[vdW-DF3-opt1] In7AlAs8 in Amm2 (remark: doubtful: it includes the strain energy of another functional's geometry): energy of formation = -0.22 eV/atom